Simulation summary

1. Ca7NbSi2N9 [P21/m], (111) surface, ending in N over 5 Ca, from the bulk band edges: HSE CBM depth below vacuum 0.44 eV